Computed values

With DFT-HSE06, we obtain for the neutral point defect V_Ta (next to 6 Co and 6 Ru) in Ta2NbRu4Co5 (No. 6) (24-atom supercell, referenced to the pure elements) (remark: doubtful: it includes the strain energy of another functional's geometry) a formation energy of 5.63 eV.

With DFT-r2SCAN, we obtain for a (110)-oriented film of TaNbVW (about 11 Å thick, with molybdenum in place of the outermost niobium) a work function of 4.71 eV.

With DFT-r2SCAN, we obtain for the neutral point defect Se_i in HfTaSe (No. 129) (24-atom supercell, referenced to the pure elements) (remark: doubtful: it includes the strain energy of another functional's geometry) a formation energy of 2.62 eV.

Calculations on TaW3Mo2N6 (No. 156) with PBEsol+DMFT yield a largest lasting moment of a d shell in the paramagnet of 0.150 μB and a largest instantaneous moment of a d shell of 1.757 μB.

With mBEEF, we obtain for Cu4HfZrSe6 (No. 6) an electron effective mass of 0.60 m_e.

Calculations on the point defect Pt_Te (site 3 of 5) in Ga7Te10 (No. 155) (substitution level 1/20) with BEEF-vdW (remark: doubtful: it includes the strain energy of another functional's geometry) yield a substitution energy of 0.85 eV.

Calculations on the point defect Cs_Ba (14-fold site) in Ba3Ag2 (No. 148) (substitution level 1/18) with DFT-PBEsol yield a substitution energy of 0.76 eV.

Calculations on the point defect In_Sn in La3Ir2PtSn3 (No. 157) (substitution level 1/9) with DFT-r2SCAN yield a density of states within about 0.4 eV of the Fermi level of 0.496 states/eV per atom.

Calculations on a (110) slab of Mg4HfAg5 (No. 123) (9.0-Å-thick slab) with HISS yield a density of states within about 0.2 eV of the Fermi level of 0.477 states/eV per atom.

With DFT-HSE06, we obtain for a (100) slab of Ti2WSi2 (No. 127) (9.7-Å-thick slab) a work function of 4.35 eV.

Calculations on a (100) slab of lithium hexafluoroplatinate(IV) (No. 136) (9.3-Å-thick slab) with DFT-PBEsol yield a surface energy of 1.18 J/m2.

With SCAN, we obtain for SnGe2Si4 (P1) a density of states within about 0.4 eV of the Fermi level of 0.093 states/eV per atom.

Calculations on CrRu2 (No. 62) with DFT-PBEsol yield a lattice constant a of 5.144 Å, a lattice constant b of 4.007 Å, a lattice constant c of 7.465 Å, a density of 10.97 g/cm³, a mean distance to the nearest neighbour of 2.463 Å and a shortest distance between two atoms of 2.436 Å.

Calculations on SrAg2S2 (No. 164) with DFT-r2SCAN yield a calculated band gap of 1.26 eV.

With r2SCAN+D3(BJ), we obtain for a sheet of RhBr3 (C2/m) (1 layer) a cleavage energy of 0.24 J/m2.

With DFT-HSE06, we obtain for the neutral point defect O_i in Pt2BiSb (No. 187) (supercell size: 32 atoms) a density of states within about 0.4 eV of the Fermi level of 0.413 states/eV per atom.

With MACE-MPA-0 (machine-learned potential), we obtain for BaIn2Ir4Sn4 (I-42m) a shear modulus (Hill average) of 50.04 GPa, a Young's modulus (Hill average) of 130.4 GPa, an elastic constant C11 of 190.2 GPa, an elastic constant C12 of 53.08 GPa, an elastic constant C13 of 78.86 GPa and an elastic constant C33 of 191.7 GPa.

With DFT-HSE06, we obtain for ThZrTiO6 (No. 8) a calculated band gap of 4.96 eV.

With MS-B86bl, we obtain for the point defect Cd_Na in body-centered cubic elemental sodium (substitution level 1/32) a density of states within about 0.4 eV of the Fermi level of 0.480 states/eV per atom.

Calculations on a (111) slab of Ti2Rh6B (No. 225) (13.5-Å-thick slab) with DFT-HSE06 (remark: doubtful: it includes the strain energy of another functional's geometry) yield a surface energy of 2.51 J/m2.

With DFT-r2SCAN, we obtain for the point defect La_Sr in SrYGa4 (No. 119) (substitution level 1/5) a density of states within about 0.4 eV of the Fermi level of 0.509 states/eV per atom.

With DFT (LDA), we obtain for Li2MnBr2Cl2 (No. 25) (remark: doubtful: it includes the strain energy of another functional's geometry) a formation energy of -1.46 eV/atom.

Calculations on Rh4InSe8 (No. 216) with DFT-HSE06 yield a density of states within about 0.4 eV of the Fermi level of 0.477 states/eV per atom.

Calculations on the point defect Ga_In in Np2Pd2In (No. 127) (substitution level 1/6) with DFT-PBEsol (remark: not the ground state) yield a lattice constant a of 7.410 Å, a lattice constant c of 3.830 Å, a mean distance from the doped site to its 4 nearest neighbours of 2.877 Å and a change in volume per atom of -1.010 %.

Calculations on the point defect Zr_V (site 1 of 3) in pentavanadium octasulfide (No. 12) (substitution level 1/10) with r2SCAN0 yield a calculated widest gap near the Fermi level of 0.828 eV, a calculated gap between filled and empty levels of 0.828 eV, a net spin moment of the cell of 17 μB and a largest spin moment on one atom of 2.086 μB.

Calculations on WCr4 (I4/m) with DFT-PBEsol yield a volume of 12.2 Å³/atom.

With DFT-PBEsol, we obtain for the neutral point defect Ta_Al (next to 8 Al, 1 Nb, 1 Ta and 2 W) in TaNbWAl9 (No. 42) (supercell size: 36 atoms) a density of states within about 0.4 eV of the Fermi level of 0.294 states/eV per atom.

With DFT-PBEsol, we obtain for lithium monoarsenide (No. 14) a calculated widest gap near the Fermi level of 0.298 eV and a calculated gap between filled and empty levels of 0.298 eV.

Calculations on the neutral point defect Li_i in ordered In0.375Ga0.625P (No. 38) (32-atom supercell, referenced to the pure elements) with r2SCAN+D4 yield a formation energy of 0.65 eV.

Calculations on the point defect Al_In (site 3 of 4) in In4Ga3As7 (No. 8) (substitution level 1/12) with r2SCANh yield a calculated widest gap near the Fermi level of 0.887 eV and a calculated gap between filled and empty levels of 0.887 eV.

Calculations on Os2Sb2TeS (No. 2) with MS-PBEl yield an electron effective mass of 0.50 m_e.

Calculations on a neutral Cd-on-Ba antisite in Ba2CdH6 (I4/mmm) (36-atom cell) with DFT-HSE06 yield a calculated widest gap near the Fermi level of 2.078 eV and a calculated gap between filled and empty levels of 2.078 eV.